Q: What does r2SCAN-D4//PBE0-D3(BJ) give for the gas-phase reaction Cd(NEtMe)2 → CdH(NEtMe) + MeN=CHMe (remark: not checked against measurements)?
A: The ΔrH(298 K) is 49.0 kJ mol⁻¹.

Task: estimate the r2SCAN-D4//ωB97X-D3(BJ) result for the gas-phase reaction MoOCl4 + Si(NH2)(OSiH3)3 → Mo(NHSi(OSiH3)3)(OH)Cl4 (second reactant: a molecular model of an amino group on oxide; surface modeled: silicon oxynitride) (remark: not checked against measurements).
Answer: reaction enthalpy ΔHr (298 K) 45.6 kJ mol⁻¹

Q: What does CCSD(T)//PBE0-D3(BJ) give for the gas-phase reaction Al(dmap)(CH3)2 → Al(dmap) + C2H6 (dmap: 1-dimethylamino-2-propoxide) (remark: not checked against measurements)?
A: The heat of reaction, ΔH, at 298 K is 168.2 kJ mol⁻¹.

Task: estimate the ωB97M-V//PBE0-D3(BJ) result for the gas-phase reaction Ni(Me-amd)2 → Ni(Me-amd)(CH3) + CH3NCNCH3 (Me-amd: N,N'-dimethylacetamidinate) (remark: not checked against measurements; unsure, as CCSD(T) disagrees; a ground state's spin is unsure).
Answer: heat of reaction, ΔH, at 298 K 234.7 kJ mol⁻¹

Q: What does CCSD(T)//ωB97X-D3(BJ) give for the gas-phase oxygen transfer Co(CO)3 + N2O → CoO(CO)3 + N2 (remark: the same calculation in ωB97M-V missed its lab check on transition metals' reaction enthalpies; a large T1 diagnostic)?
A: The reaction enthalpy ΔHr (298 K) is -172.6 kJ mol⁻¹.

Q: What does CCSD(T)//PBE0-D3(BJ) give for the gas-phase reaction SiMe3(OMe) + HF → SiMe2F(OMe) + CH4?
A: The ΔrH(298 K) is -160.8 kJ mol⁻¹.

Q: What does r2SCAN-D4//PBE0-D3(BJ) give for the gas-phase reaction SnI4 + H2O → SnI3(OH) + HI (remark: not checked against measurements)?
A: The ΔrH(298 K) is 78.5 kJ mol⁻¹.

Q: What does CCSD(T)//PBE0-D3(BJ) give for the gas-phase reaction Al(Me-amd)(C2H5)2 → Al(Me-amd) + CH3CH2CH2CH3 (Me-amd: N,N'-dimethylacetamidinate) (remark: not checked against measurements)?
A: The heat of reaction, ΔH, at 298 K is 144.5 kJ mol⁻¹.

Q: What does rev-vdW-DF2//PBE0-D3(BJ) give for the gas-phase reaction AlH2(CH3CH(CH3)O) → AlH2 + CH3CH(CH3)O (remark: not checked against measurements)?
A: The heat of reaction, ΔH, at 298 K is 464.4 kJ mol⁻¹.

Q: What does r2SCAN-D4//PBE0-D3(BJ) give for the gas-phase reaction SiI3N(CH3)2 → CH3NCH2 + SiHI3 (remark: not checked against measurements)?
A: The heat of reaction, ΔH, at 298 K is 163.0 kJ mol⁻¹.

Task: estimate the PBE0-D3(BJ)//ωB97X-D3(BJ) result for the gas-phase oxidative addition RhCp(CO) + CH3OH → RhH(CH3O)Cp(CO) (remark: the same calculation in ωB97M-V missed its lab check on transition metals' reaction enthalpies).
Answer: reaction enthalpy ΔHr (298 K) -47.7 kJ mol⁻¹

Q: What does ωB97M(2)//PBE0-D3(BJ) give for the gas-phase reaction SiMe3(NHSiMe3) + HF → SiMe2F(NHSiMe3) + CH4?
A: The ΔrH(298 K) is -161.3 kJ mol⁻¹.